Simulation summary

AlCa6Ga2La3N3 in C2/m
functional: GGA-PBEsol
density of states within about 0.4 eV of the Fermi energy: 0.799 states/eV per atom
ΔE_mix vs. P4/mmm Ca2LaAlN and P4/mmm Ca2LaGaN: 0.345 meV atom⁻¹

YTi2Al4 in I4/mmm, neutral Ti vacancy, 28-atom cell
functional: GGA-PBEsol
density of states within about 0.4 eV of the Fermi energy: 0.925 states/eV per atom

Pd12Sc3Zr in P4/mmm
functional: vdW-DF3-opt1
density of states within about 0.4 eV of the Fermi energy: 0.589 states/eV per atom

Au4Ba2SbSn3 in C222, indium on the gold site (In_Au) (site 1 of 3), substituted fraction x = 1/12
functional: GGA-PBEsol
density of states within about 0.4 eV of the Fermi energy: 0.398 states/eV per atom

orthorhombic Cu2GeSe3, tin on the germanium site (Sn_Ge), substituted fraction x = 1/5
functional: GGA-PBEsol
remark: doubtful: it relaxed to a cell whose proportions differ from the given one's by over 8%
density of states within about 0.4 eV of the Fermi energy: 0.192 states/eV per atom

4Hb-Se2Ta, indium on the tantalum site (In_Ta) (site 1 of 2), substituted fraction x = 1/16
functional: r2SCAN+D3(BJ)
remark: doubtful: the cells may differ in a second way, such as a distortion that only some of them made, so their differences needn't come from the stated change
density of states within about 0.4 eV of the Fermi energy: 0.470 states/eV per atom

Ga3Ge2IrScY2 in Amm2
functional: r²SCAN
density of states within about 0.4 eV of the Fermi energy: 0.282 states/eV per atom
VRH shear modulus G: 67.71 GPa
Young's modulus (Voigt–Reuss–Hill average): 166.7 GPa
isotropic Poisson ratio (VRH): 0.231
longitudinal wave speed c_L in a polycrystal: 5.071 km/s
polycrystalline transverse sound velocity: 2.999 km/s

CoRhW in Imm2
functional: HSE12s
density of states within about 0.4 eV of the Fermi energy: 0.436 states/eV per atom
spin polarisation of the electronic states near the Fermi level: -11.73 %
largest on-site spin moment: 2.074 μB

Al3NiPt2 in P-4m2, zinc on the platinum site (Zn_Pt), substituted fraction x = 1/8
functional: GGA-PBEsol
density of states within about 0.4 eV of the Fermi energy: 0.527 states/eV per atom

La4SbSe3 in Pmmm
functional: r²SCAN
density of states within about 0.4 eV of the Fermi energy: 0.547 states/eV per atom

Ag3Cu5 in P4mm, palladium on the silver site (Pd_Ag) (site 2 of 3), substituted fraction x = 1/12
functional: GGA-PBEsol
density of states within about 0.4 eV of the Fermi energy: 0.294 states/eV per atom

Co7CrTa4 in C2, middle dopant–dopant configuration
functional: GGA-PBEsol
density of states within about 0.4 eV of the Fermi energy: 1.315 states/eV per atom
pair interaction energy (negative = attractive): -0.029 eV

C2P2TiV3 in P3m1, neutral vacant vanadium site (Va_V) (site 2 of 3), 32-atom supercell
functional: GGA-PBEsol
density of states within about 0.4 eV of the Fermi energy: 0.415 states/eV per atom

Au4In4Sn3Sb in P1
functional: HSE
density of states within about 0.4 eV of the Fermi energy: 0.340 states/eV per atom

Hf2InTe4 in P2/m, neutral vacant tellurium site (Va_Te) (5-fold site), 28-atom supercell
functional: GGA-PBEsol
density of states within about 0.4 eV of the Fermi energy: 0.445 states/eV per atom

BiPd9Sn2 in P4/mmm, zinc on the tin site (Zn_Sn), substituted fraction x = 1/4
functional: r²SCAN
remark: doubtful: the average over energy may be far from the value at the Fermi level itself, and can even change the other way
density of states within about 0.4 eV of the Fermi energy: 0.431 states/eV per atom

AgLaZn2 in Fm-3m, neutral vacant zinc site (Va_Zn), 32-atom supercell
functional: vdW-DF3-opt2
density of states within about 0.4 eV of the Fermi energy: 0.536 states/eV per atom

In3Ti4W in P4/mmm
functional: rev-vdW-DF2
density of states within about 0.4 eV of the Fermi energy: 0.776 states/eV per atom

GeInPd4Pt in P4/mmm, neutral indium on the palladium site (In_Pd), 28-atom supercell
functional: GGA-PBEsol
density of states within about 0.4 eV of the Fermi energy: 0.223 states/eV per atom

Y3Si4 in Cmcm, Ga substituting for Si (next to 3 Si and 6 Y), 6.25% Ga
functional: DFT-LDA
density of states within about 0.4 eV of the Fermi energy: 0.433 states/eV per atom

Ge2Pd4Si2Zr3 in C2/m, arsenic on the silicon site (As_Si), substituted fraction x = 1/6
functional: GGA-PBEsol
density of states within about 0.4 eV of the Fermi energy: 0.390 states/eV per atom

Al2NiRu2 in P4/m
functional: MS-PBEl
density of states within about 0.4 eV of the Fermi energy: 0.547 states/eV per atom

NiPdSrZn in R3m
functional: GGA-PBEsol
density of states within about 0.4 eV of the Fermi energy: 0.513 states/eV per atom

AsPb3Zr5 in P6_3/mcm, antimony on the arsenic site (Sb_As), substituted fraction x = 1/4
functional: GGA-PBEsol
density of states within about 0.4 eV of the Fermi energy: 0.512 states/eV per atom

FeAl6 in Cmcm, Pt substituting for Fe, 1 in 4
functional: r2SCAN+rVV10
density of states within about 0.4 eV of the Fermi energy: 0.333 states/eV per atom

ScMo3Fe8 in P3m1, neutral Mo vacancy (next to 12 Fe and 4 Mo), 36-atom cell
functional: r2SCAN+rVV10
remark: doubtful
density of states within about 0.4 eV of the Fermi energy: 0.807 states/eV per atom
spin polarisation of the electronic states near the Fermi level: 10.30 %
cell spin magnetic moment: 51.86 μB
largest on-site spin moment: 2.621 μB

TaNb2VN4 in P3m1, neutral V vacancy, 32-atom cell
functional: r²SCAN
density of states within about 0.4 eV of the Fermi energy: 0.282 states/eV per atom
spin polarisation of the electronic states near the Fermi level: 36.13 %
cell spin magnetic moment: 1.612 μB
largest on-site spin moment: 0.592 μB

CuNi2S2Te4 in Cm
functional: rVV10
density of states within about 0.4 eV of the Fermi energy: 0.622 states/eV per atom

CuHfPdPt in I-4m2
functional: MS1
density of states within about 0.4 eV of the Fermi energy: 0.350 states/eV per atom

Ca2La3Sn3 in P6_3/mcm, neutral vacant calcium site (Va_Ca), 32-atom supercell
functional: DFT-LDA
density of states within about 0.4 eV of the Fermi energy: 0.509 states/eV per atom

CN3Nb4Ta4 in P3m1, neutral vacant nitrogen site (Va_N) (site 1 of 3), 48-atom supercell
functional: r2SCAN+SOC
density of states within about 0.4 eV of the Fermi energy: 0.449 states/eV per atom

Mo6NbTaTi in Fmm2, zirconium on the niobium site (Zr_Nb), substituted fraction x = 1/4
functional: GGA-PBEsol
density of states within about 0.4 eV of the Fermi energy: 0.737 states/eV per atom